DFT results

Crystal	Case	Method	Remark	Result
an O vacancy with added F near the interface of amorphous Al2O3 on amorphous InGaZnO4	0.4 Å into the amorphous Al2O3 from interface 2	hybrid DFT (HSE06)	one site in one model; includes a wider rearrangement of the stack; an unsure charge correction; a lower structure may be missing; not checked against measurements	binding energy of F relative to a free F atom (positive if bound), Fermi level at the VBM of amorphous InGaZnO<sub>4</sub> 2.27 eV; dissociation energy for release of a free F atom, E<sub>F</sub> at midgap of a-InGaZnO<sub>4</sub> 3.58 eV; fluorine binding energy (positive when bound, relative to the free atom) for E<sub>F</sub> at the bottom of the conduction band of amorphous InGaZnO<sub>4</sub> 4.89 eV
a Si dangling bond (backed by two Si and one O) with added F near the interface of HfO2 on Si(001)	0.5 Å into the Si from interface 1, the upper (001) face of Si against HfO2	hybrid DFT (HSE06)	one site in one model; the site was built around H, so may be tight; a lower structure may be missing; not checked against measurements	detachment energy of fluorine as a free atom, with the charge state staying at 0 6.09 eV; E<sub>bind</sub> (isolated F atom reference, E<sub>F</sub> = E<sub>VBM</sub>(Si), > 0 if bound) 5.80 eV; energy gained on binding a free fluorine atom when the Fermi level lies at silicon mid-gap 6.09 eV; F detachment energy to a free atom (electron chemical potential at the Si conduction band bottom, positive if bound) 5.99 eV
As dangling-bond defect (two As–Ga back bonds, one As–In) after F addition, in the interfacial region of Al<sub>2</sub>O<sub>3</sub> on In<sub>0.5</sub>Ga<sub>0.5</sub>As(110)	1.0 Å into the In0.5Ga0.5As from interface 2, the lower (110) face of In0.5Ga0.5As against Al2O3	DFT (r2SCAN)	one site in one model; the site was built around H, so may be tight; a lower structure may be missing; the passivant doesn't stay bonded at the defect; the defect moves or rebonds away from this site; not checked against measurements	energy cost of removing the bound F as a free atom with E<sub>F</sub> at mid-gap of In<sub>0.5</sub>Ga<sub>0.5</sub>As 3.43 eV; E<sub>bind</sub>(F) (isolated-atom reference, exothermic positive, E<sub>F</sub> = E<sub>CBM</sub> of In<sub>0.5</sub>Ga<sub>0.5</sub>As) 3.52 eV
an O vacancy with added F near the interface of amorphous HfO2 on amorphous InGaZnO4	0.0 Å into the amorphous HfO2 from interface 1	HISS	one site in one model; includes a wider rearrangement of the stack; not checked against measurements	detachment energy of fluorine as a free atom, with the charge state staying at +1 6.19 eV
(Al_Ga + F) near the a-SiO<sub>2</sub>/a-InGaZnO<sub>4</sub> interface (model 2)	2.3 Å into the amorphous InGaZnO4 from interface 1	DFT (r2SCAN)	one site in one model; the passivant doesn't stay bonded at the defect; not checked against measurements	dissociation energy for release of a free F atom, E<sub>F</sub> at midgap of a-InGaZnO<sub>4</sub> 3.24 eV; fluorine binding energy (positive when bound, relative to the free atom) for E<sub>F</sub> at the bottom of the conduction band of amorphous InGaZnO<sub>4</sub> 4.00 eV
N vacancy with added F near the interface of SiO2 on the polar faces of GaN	1.3 Å into the GaN from interface 1, the Ga face, (0001), of GaN against SiO2	hybrid DFT (HSE06)	one site in one model; the defect moves or rebonds away from this site; includes a wider rearrangement of the stack; its rebonding leaves an atom further out short of a bond; its depth differs with its charge; not checked against measurements	detachment energy of fluorine as a free atom, with the charge state staying at +2 4.49 eV; E<sub>bind</sub>(F) (relative to the isolated atom, ε<sub>F</sub> at the VBM of GaN, positive if exothermic) 2.44 eV; energy cost of removing the bound F as a free atom with E<sub>F</sub> at mid-gap of GaN 4.05 eV
O vacancy with added F near the amorphous HfO<sub>2</sub>/amorphous In<sub>2</sub>O<sub>3</sub> interface	1.0 Å into the amorphous HfO2 from interface 1	hybrid DFT (HSE06)	one site in one model; a lower structure may be missing; not checked against measurements	binding energy of F relative to a free F atom (positive if bound), Fermi level at the VBM of amorphous In<sub>2</sub>O<sub>3</sub> 3.00 eV; dissociation energy for release of a free F atom, E<sub>F</sub> at midgap of a-In<sub>2</sub>O<sub>3</sub> 4.01 eV; fluorine binding energy (positive when bound, relative to the free atom) for E<sub>F</sub> at the bottom of the conduction band of amorphous In<sub>2</sub>O<sub>3</sub> 5.03 eV
O vacancy with added F near the amorphous HfO<sub>2</sub>/amorphous InGaZn<sub>4</sub>O<sub>7</sub> interface	0.1 Å into the amorphous InGaZn4O7 from interface 2	HISS	one site in one model; a lower structure may be missing; not checked against measurements	binding energy of F relative to a free F atom (positive if bound), Fermi level at the VBM of amorphous InGaZn<sub>4</sub>O<sub>7</sub> 2.31 eV; dissociation energy for release of a free F atom, E<sub>F</sub> at midgap of a-InGaZn<sub>4</sub>O<sub>7</sub> 4.01 eV; fluorine binding energy (positive when bound, relative to the free atom) for E<sub>F</sub> at the bottom of the conduction band of amorphous InGaZn<sub>4</sub>O<sub>7</sub> 5.71 eV